DFT results

crystal  space group  case  method  remark  result
Mo2NbZrSiGe  P2_1  superlattice with a 2 + 2 repeat  HISS  -  D(E) averaged from about 0.4 eV below to about 0.4 eV above EF 0.419 states/eV per atom
Al3Ni2CoPt2  R3m  -  GGA-PBEsol  -  D(E) averaged from about 0.4 eV below to about 0.4 eV above EF 0.880 states/eV per atom; spin polarisation near the Fermi level -42.70 %; largest on-site spin moment 1.357 μ_B
RuB  P-6m2  -  TPSS  -  D(E) averaged from about 0.4 eV below to about 0.4 eV above EF 0.306 states/eV per atom
SnCoMnZr  F-43m  -  LDA  -  D(E) averaged from about 0.4 eV below to about 0.4 eV above EF 0.968 states/eV per atom
ordered Hf0.25Zr0.25Ti0.5Ge2  Pmm2  superlattice with a 2 + 2 repeat  GGA-PBEsol  doubtful: the k-mesh, or the interpolation on it, may be too coarse  D(E) averaged from about 0.4 eV below to about 0.4 eV above EF 0.338 states/eV per atom
CuPdSe4  P2/m  -  r²SCAN  -  D(E) averaged from about 0.4 eV below to about 0.4 eV above EF 0.421 states/eV per atom
PtIrW2  Pmm2  superlattice with a 1 + 1 repeat  LAK  -  D(E) averaged from about 0.4 eV below to about 0.4 eV above EF 0.483 states/eV per atom
TaSeS  Cm  -  r2SCAN+rVV10  -  D(E) averaged from about 0.4 eV below to about 0.4 eV above EF 0.455 states/eV per atom
TiSeS  R3m  superlattice with a 2 + 2 repeat  rev-vdW-DF2  -  D(E) averaged from about 0.4 eV below to about 0.4 eV above EF 0.341 states/eV per atom
TaHfO4  P2/m  -  r2SCAN+D3(BJ)  -  D(E) averaged from about 0.4 eV below to about 0.4 eV above EF 0.572 states/eV per atom
Cr8InGa  P4/m  1 + 1 superlattice  GGA-PBEsol  not the ground state; doubtful  D(E) averaged from about 0.4 eV below to about 0.4 eV above EF 0.745 states/eV per atom
BiGd4SbO4  P4/mmm  superlattice with a 1 + 1 repeat  HSE  -  D(E) averaged from about 0.4 eV below to about 0.4 eV above EF 0.118 states/eV per atom; spin polarisation near the Fermi level -0.94 %; largest on-site spin moment 6.934 μ_B